Computed values

CuAu-ordered copper indium selenide; r²SCAN; bulk modulus 62 GPa [measured: CuInSe2 (I-42d): bulk modulus 75 GPa]
orthorhombic PtW (space group Pmma); SevenNet-0 (machine-learned potential); bulk modulus 320 GPa
tetragonal Zn2YLaAs2O2 (space group P4mm), 1/1 superlattice; LDA+U; bulk modulus 85 GPa
Cu3Ni3C2 (space group R32), 1 + 1 superlattice; PET-OMat-S (machine-learned potential); bulk modulus 148 GPa
tetragonal RhIrCr2Nb4 (space group P4/mmm), 1/1 superlattice; MACE-MPA-0 (machine-learned potential); bulk modulus 228 GPa
monoclinic ordered PbSi2.5Ge2.5 (space group Pm), 1/1 superlattice; PET-OMat-S (machine-learned potential); bulk modulus 56 GPa
monoclinic B4SbAsP2 (space group Pm), 1/1 superlattice; PET-OMat-S (machine-learned potential); bulk modulus 131 GPa
TaTiMn4B2 (space group C2/m), 2 + 2 superlattice; MACE-MPA-0 (machine-learned potential); bulk modulus 220 GPa
rhombohedral Ag3Mg3Pt2 (space group R-3m), 1/1 superlattice; PBEsol; bulk modulus 116 GPa
Cd3Zn3SeSTe4 (space group P1), 2 + 2 superlattice; Stillinger-Weber (force field); bulk modulus 58 GPa
triclinic In2SeSH2 (space group P1), 1/1 superlattice; PET-OMAD-S+D3(BJ) (machine-learned potential) (remark: doubtful: it relaxed to a cell whose proportions differ from the given one's by over 8%); bulk modulus 19 GPa
trigonal AgAl (space group P-3m1), 4/4 superlattice; LDA; bulk modulus 105 GPa